Calculated properties

DFT-HSE06 predicts that the (110) surface of Hf2FeCu (Fm-3m) (8.9 Å film) (remark: doubtful: it includes the strain energy of another functional's geometry) has a specific surface energy of 1.90 J/m^2.
DFT-r2SCAN predicts that Al substituting for Ge in GeSi5 (Pm) (1 in 8) (remark: doubtful) has a substitutional energy of 0.57 eV.
PBEsol+DMFT predicts that NbHf₅C₃ (P31m) has a largest lasting magnetic moment of any d shell in the paramagnetic regime of 0.099 Bohr magnetons, a max. instantaneous d moment of 1.690 Bohr magnetons and a quasiparticle mass renormalisation of 1.017.
DFT-r2SCAN predicts that a Sc-on-Mo substitution (Sc_Mo) in fergusonite MoCaO₄ (on 1 of 4 sublattice sites) has a substitutional energy of 4.25 eV.
DFT-HSE06 predicts that Sn₅BaTe₆(010) surface (C2/m) (20.4 Å thick film) has a calculated smallest direct gap of 0.783 eV.
PBEsol+DMFT predicts that CuPtCo(100) surface (I4mm) (4.0 Å thick film) has a largest lasting magnetic moment of any d shell in the paramagnetic regime of 1.736 Bohr magnetons, a max. instantaneous d moment of 1.925 Bohr magnetons and a quasiparticle mass renormalisation of 4.914.
AM05 predicts that a Mn-on-Nb substitution (Mn_Nb) in L12 Ru₃Nb (Pm-3m) (on 1 of 8 sublattice sites) (remark: doubtful: it includes the strain energy of another functional's geometry) has a substitutional energy of 1.26 eV.
DFT-r2SCAN predicts that a neutral vacancy on the Ag sublattice (V_Ag) in AgPd₂Mg (P4/mmm) (32-atom supercell) has a mean radial displacement of the defect's first coordination shell (positive outward) of -0.052 Å and a largest host-atom relaxation distance of 0.060 Å.